Simulation summary

Formula  Space group  Case  Functional  Remark  Result
α-cristobalite SiO2(101) with a single-silanol density of 4.9 nm⁻²  -  reaction Ga-O-H* + ZnEt2 → Ga-O-ZnEt* + C2H6 (next cycle's ligand exchange; following O-H* + GaMe3 → O-GaMe2* + CH4 and then O-GaMe2* + H2O → O-GaMe(OH)* + CH4 and then O-GaMe(OH)* + H2O → O-Ga(OH)2* + CH4; the grafted Ga is bonded to one O and one OH of the surface), 1.63 nm² cell  transition-state theory on r2SCAN+rVV10  this method missed its lab check on barriers; the starting surface has a lower form  log10 of the rate of crossing the barrier in s⁻¹ (from the gas at 1 Torr, per free site, 100 °C) -1.0; log10 of the rate of crossing the barrier in s⁻¹ (from the gas at 1 Torr, per free site, 200 °C) -0.7; log10 of the rate of crossing the barrier in s⁻¹ (from the gas at 1 Torr, per free site, 300 °C) -0.5; log10 of the rate of crossing the barrier in s⁻¹ (from the gas at 1 Torr, per free site, 400 °C) -0.3; log10 of the rate constant of crossing the barrier in s⁻¹ (from the adsorbed state, 100 °C) 1.7; log10 of the rate constant of crossing the barrier in s⁻¹ (from the adsorbed state, 200 °C) 4.1
Cu substituting for In, with H added, near the a-HfO2/a-In2O3 interface  -  3.2 Å into the amorphous In2O3 from interface 1  HSE06  one site in one model  net spin moment (charge state +4) 1 μB; largest Hirshfeld spin of one atom, on O (charge state +4) 0.49 μB
the gas-phase ion-pair formation e⁻ + ScCp2H → ScCp2⁺ + H⁻ + e⁻  -  -  B2GP-PLYP-D3(BJ)//ωB97X-D3(BJ)  not checked against measurements  thermochemical threshold energy at 0 K 7.45 eV
Sc(MeCp)3 adsorbed on Al/Sc-terminated Al3Sc(111) precovered with 6.9 CH3 per nm²  -  2.03 nm² cell  RPBE//rev-vdW-DF2  the same calculation in rev-vdW-DF2 missed its lab check on clean surfaces; it binds differently on the clean surface  change in adsorption energy from the clean surface (positive if weaker) 0.53 eV
monoclinic ZrO2  P21/c  W on Zr's site, charge -1, spin 3/2, about C1 symmetry, nucleus: Zr with 7 O at 2.05 to 2.27 Å, 3.18 Å from the atom with the most spin  DD-PBE0 on HSE06 geometries  -  net spin on the atom (in its Voronoi cell) 0.009 electrons
c-Si  -  Sn_Si-Cl_i complex, net spin 0 μB at charge +1 and 1 μB at charge 0  HSE06  the pair isn't bound at some charges; depends on the cell's size  mass-weighted displacement ΔQ between the charge states (+1/0) 1.22 amu^½ Å; largest displacement of an atom between the charge states (+1/0) 0.15 Å
β-N4Si3  -  Hf_Si-V_N complex, on the N site with 3 Si neighbours at a mean 1.73 Å, net spin 1 μB at charge +2 and 0 μB at charge +1  DD-r2SCAN  one charge is never the lowest (negative U)  transition level above valence band (+2/+1) 0.76 eV; transition level below conduction band (+2/+1) 6.19 eV
InGaZnO4 in non-crystalline form  -  reaction In-O + HBr → In-Br + H-O of one molecule with one In-O bond, at one 2.19 Å bond picked for a low transition state, with the attacked In bonded to 6 O, and the leaving O to 1 Zn and 3 In at angles of 93°, 98° and 128° to the bond, before the molecule comes  r2SCAN+rVV10  a learned potential made the glass  Bader charge of the attacked In 1.95 e; Bader charge of the leaving O -1.28 e
GeSe2 in non-crystalline form  -  one CO molecule  PBE0-D3(BJ) on r2SCAN+rVV10 geometries  not checked against measurements; a learned potential made the glass; in some cells counted from a lower form of the glass  solution energy at the lowest site (from the free gas, negative if bound, median over 5 cells) -0.30 eV
CH3CCH on Al/Cu-terminated θ-CuAl2(101)  -  -  r2SCAN+rVV10//rev-vdW-DF2  the same calculation in rev-vdW-DF2 missed its lab check  adsorption energy (negative if bound) -2.13 eV; formation energy (against CH4(g) and H2(g)) 3.18 eV
PtSe2-supported SnSSe layer (S-Sn-Se bottom to top) in AbC BcA registry  -  sites lettered from the bottom, anions in capitals, strained to a common lattice  rev-vdW-DF2 with spin-orbit coupling  not checked against measurements  valence band maximum relative to the vacuum above (at 0.31 of the way from Γ to K) -5.443 eV; share of the valence band maximum on layer 1 from the bottom 86 %; share of the valence band maximum on layer 2 from the bottom 14 %; conduction band minimum relative to the vacuum above (at M) -5.289 eV; share of the conduction band minimum on layer 1 from the bottom 4 %; share of the conduction band minimum on layer 2 from the bottom 96 %
atomic H on CO-precovered Ir(111) (3.9 CO/nm²)  -  1.03 nm² cell  rev-vdW-DF2  -  net Bader charge on the adsorbate -0.07 e; work function change on adsorption 0.00 eV; highest harmonic wavenumber of the adsorbate 2115 cm-1